Simulation summary

Calculations on galenobismutite (PbBi2S4) with r2SCAN+rVV10 yield a highest phonon frequency of 299 cm-1, a highest longitudinal phonon frequency at gamma of 299 cm-1, a mean phonon frequency of 140 cm-1, a Debye temperature of the mean phonon frequency of 268 K, a widest phonon gap of 0 cm-1 and a zero point energy of 26.0 meV/atom.

With DFT-r2SCAN, we obtain for CaMg3O4 (space group Pmmm) a highest phonon frequency of 701 cm-1, a highest longitudinal phonon frequency at gamma of 701 cm-1, a mean phonon frequency of 355 cm-1, a Debye temperature of the mean phonon frequency of 681 K, a widest phonon gap of 0 cm-1 and a zero point energy of 66.0 meV/atom.

With r2SCAN+rVV10, we obtain for NdAl3Br12 (space group P3121) (remark: has imaginary modes) a highest phonon frequency of 476 cm-1 and a highest longitudinal phonon frequency at gamma of 476 cm-1.

With DFT-r2SCAN, we obtain for D019 Co3Pt a highest phonon frequency of 278 cm-1, a mean phonon frequency of 190 cm-1, a Debye temperature of the mean phonon frequency of 364 K, a widest phonon gap of 10 cm-1, a zero point energy of 35.3 meV/atom and an isochoric specific heat at 298 K of 0.249 J/(g K).

With r2SCAN+rVV10, we obtain for Ag3NbTe4 (space group P-43m) a highest phonon frequency of 240 cm-1, a highest longitudinal phonon frequency at gamma of 236 cm-1, a mean phonon frequency of 119 cm-1, a Debye temperature of the mean phonon frequency of 228 K, a widest phonon gap of 63 cm-1 and a zero point energy of 22.1 meV/atom.

With DFT-r2SCAN, we obtain for CaMg2TeO6 (space group R3) a highest phonon frequency of 747 cm-1, a highest longitudinal phonon frequency at gamma of 747 cm-1, a mean phonon frequency of 388 cm-1, a Debye temperature of the mean phonon frequency of 745 K, a widest phonon gap of 54 cm-1 and a zero point energy of 72.2 meV/atom.

With DFT-r2SCAN, we obtain for cubic indium nitride (remark: may be too low, without LO-TO splitting) a highest phonon frequency of 600 cm-1.

Calculations on InPSeS3 (space group P1) with r2SCAN+rVV10 yield a highest phonon frequency of 570 cm-1, a highest longitudinal phonon frequency at gamma of 569 cm-1, a mean phonon frequency of 234 cm-1, a Debye temperature of the mean phonon frequency of 448 K, a widest phonon gap of 106 cm-1 and a zero point energy of 43.4 meV/atom.

Calculations on Rb2Zr(IO3)6 (space group R-3) with DFT-r2SCAN yield a highest phonon frequency of 865 cm-1, a mean phonon frequency of 325 cm-1, a Debye temperature of the mean phonon frequency of 623 K, a widest phonon gap of 200 cm-1, a zero point energy of 60.4 meV/atom and an isochoric specific heat at 298 K of 0.403 J/(g K).

With r2SCAN+U, we obtain for VSF3 (space group P21/c) a highest phonon frequency of 680 cm-1, a mean phonon frequency of 281 cm-1, a Debye temperature of the mean phonon frequency of 540 K, a widest phonon gap of 46 cm-1, a zero point energy of 52.3 meV/atom and an isochoric specific heat at 298 K of 0.744 J/(g K).

With r2SCAN+rVV10, we obtain for Ba4HfAs4 (space group P42/nmc) a highest phonon frequency of 242 cm-1, a highest longitudinal phonon frequency at gamma of 242 cm-1, a mean phonon frequency of 106 cm-1, a Debye temperature of the mean phonon frequency of 204 K, a widest phonon gap of 72 cm-1 and a zero point energy of 19.8 meV/atom.

Calculations on beta-silicon triboride with DFT-r2SCAN yield a highest phonon frequency of 1081 cm-1, a mean phonon frequency of 612 cm-1, a Debye temperature of the mean phonon frequency of 1175 K, a widest phonon gap of 58 cm-1, a zero point energy of 113.9 meV/atom and an isochoric specific heat at 298 K of 0.866 J/(g K).

Calculations on Ba3P6O6N8 (space group P-3) with DFT-r2SCAN yield a highest phonon frequency of 1262 cm-1, a highest longitudinal phonon frequency at gamma of 1262 cm-1, a mean phonon frequency of 526 cm-1, a Debye temperature of the mean phonon frequency of 1009 K, a widest phonon gap of 41 cm-1 and a zero point energy of 97.8 meV/atom.

With DFT-r2SCAN, we obtain for TiCr5Ga2 (space group P-4m2) a highest phonon frequency of 295 cm-1, a mean phonon frequency of 190 cm-1, a Debye temperature of the mean phonon frequency of 365 K, a widest phonon gap of 0 cm-1, a zero point energy of 35.3 meV/atom and an isochoric specific heat at 298 K of 0.414 J/(g K).

Calculations on BaSr2TiO5 (space group Immm) with DFT-r2SCAN yield a highest phonon frequency of 761 cm-1, a highest longitudinal phonon frequency at gamma of 667 cm-1, a mean phonon frequency of 277 cm-1, a Debye temperature of the mean phonon frequency of 531 K, a widest phonon gap of 0 cm-1 and a zero point energy of 51.5 meV/atom.

Calculations on YCu2F8 (space group I422) with DFT-r2SCAN (remark: has imaginary modes; may be too low, without LO-TO splitting) yield a highest phonon frequency of 639 cm-1.

With r2SCAN+rVV10, we obtain for (NO2)AsF6 (space group C2/m) (remark: has imaginary modes) a highest phonon frequency of 2465 cm-1 and a highest longitudinal phonon frequency at gamma of 2465 cm-1.

Calculations on KVO2(SeO4)·3H2O (space group P21) with DFT-r2SCAN yield a highest phonon frequency of 3693 cm-1, a highest longitudinal phonon frequency at gamma of 3693 cm-1, a mean phonon frequency of 819 cm-1, a Debye temperature of the mean phonon frequency of 1570 K, a widest phonon gap of 1463 cm-1 and a zero point energy of 152.2 meV/atom.

Calculations on Co2AlSi2 (space group P-3m1) with DFT-r2SCAN yield a highest phonon frequency of 459 cm-1, a mean phonon frequency of 285 cm-1, a Debye temperature of the mean phonon frequency of 547 K, a widest phonon gap of 50 cm-1, a zero point energy of 53.0 meV/atom and an isochoric specific heat at 298 K of 0.525 J/(g K).

With r2SCAN+U, we obtain for YCoF5 (space group C2/c) a highest phonon frequency of 626 cm-1, a highest longitudinal phonon frequency at gamma of 626 cm-1, a mean phonon frequency of 255 cm-1, a Debye temperature of the mean phonon frequency of 489 K, a widest phonon gap of 0 cm-1 and a zero point energy of 47.4 meV/atom.

With r2SCAN+U, we obtain for Bi2ZnMnO6 (space group R3) a highest phonon frequency of 662 cm-1, a highest longitudinal phonon frequency at gamma of 660 cm-1, a mean phonon frequency of 305 cm-1, a Debye temperature of the mean phonon frequency of 585 K, a widest phonon gap of 29 cm-1 and a zero point energy of 56.7 meV/atom.

With r2SCAN+U, we obtain for 6H hexagonal perovskite Ba3Cr2MoO9 a highest phonon frequency of 756 cm-1, a mean phonon frequency of 332 cm-1, a Debye temperature of the mean phonon frequency of 636 K, a widest phonon gap of 38 cm-1, a zero point energy of 61.7 meV/atom and an isochoric specific heat at 298 K of 0.390 J/(g K).

Calculations on Ca3Ni7B2 (space group R-3m) with DFT-r2SCAN (remark: may be too low, without LO-TO splitting) yield a highest phonon frequency of 620 cm-1.

Calculations on Ca2SnS4 (space group Pnma) with r2SCAN+rVV10 yield a highest phonon frequency of 406 cm-1, a highest longitudinal phonon frequency at gamma of 406 cm-1, a mean phonon frequency of 201 cm-1, a Debye temperature of the mean phonon frequency of 385 K, a widest phonon gap of 36 cm-1 and a zero point energy of 37.4 meV/atom.

With DFT-r2SCAN, we obtain for Ba2SrF6 (space group Immm) a highest phonon frequency of 357 cm-1, a highest longitudinal phonon frequency at gamma of 357 cm-1, a mean phonon frequency of 192 cm-1, a Debye temperature of the mean phonon frequency of 367 K, a widest phonon gap of 25 cm-1 and a zero point energy of 35.6 meV/atom.

With r2SCAN+U, we obtain for tetragonal perovskite potassium manganese fluoride (space group I4/mcm) a highest phonon frequency of 507 cm-1, a mean phonon frequency of 203 cm-1, a Debye temperature of the mean phonon frequency of 390 K, a widest phonon gap of 30 cm-1, a zero point energy of 37.8 meV/atom and an isochoric specific heat at 298 K of 0.748 J/(g K). In experiments on KMnF3 (perovskite, Pm-3m), the Debye temperature is 408.7 K (single crystal, 298 K, from elastic constants, from Hill average velocities, ultrasonic pulse).

With DFT-r2SCAN, we obtain for SrCa2BN3 (space group P4/mmm) a highest phonon frequency of 1759 cm-1 and a highest longitudinal phonon frequency at gamma of 1758 cm-1.

Calculations on CaBi2S4 (space group Pnma) with r2SCAN+rVV10 yield a highest phonon frequency of 303 cm-1, a highest longitudinal phonon frequency at gamma of 303 cm-1, a mean phonon frequency of 159 cm-1, a Debye temperature of the mean phonon frequency of 305 K, a widest phonon gap of 0 cm-1 and a zero point energy of 29.6 meV/atom.

With DFT-r2SCAN, we obtain for BaPt2S4 (space group P21/m) a highest phonon frequency of 475 cm-1, a highest longitudinal phonon frequency at gamma of 475 cm-1, a mean phonon frequency of 210 cm-1, a Debye temperature of the mean phonon frequency of 403 K, a widest phonon gap of 61 cm-1 and a zero point energy of 39.0 meV/atom.

With DFT-r2SCAN, we obtain for chromium titanium aluminum carbide (space group P63/mmc) a highest phonon frequency of 705 cm-1, a mean phonon frequency of 390 cm-1, a Debye temperature of the mean phonon frequency of 748 K, a widest phonon gap of 149 cm-1, a zero point energy of 72.5 meV/atom and an isochoric specific heat at 298 K of 0.545 J/(g K).

Calculations on Sr2Sb2O5 (space group Pnma) with DFT-r2SCAN yield a highest phonon frequency of 732 cm-1, a highest longitudinal phonon frequency at gamma of 732 cm-1, a mean phonon frequency of 279 cm-1, a Debye temperature of the mean phonon frequency of 535 K, a widest phonon gap of 152 cm-1 and a zero point energy of 51.9 meV/atom.

With DFT-r2SCAN, we obtain for SnMoO4 (space group I41md) (remark: may be too low, without LO-TO splitting) a highest phonon frequency of 734 cm-1.